Simulation summary

Compound	System	Theory	Shortest bond from adsorbate Si to surface Ta [Å]
SiH2I2 adsorbed on the clean Ta(110) surface	coverage 0.81 per nm², reacted: split into SiH (on Ta), H (on Ta) and 2 × I (on Ta), 1 Si-H and 2 I-Si bonds opened	vdW-DF2	2.55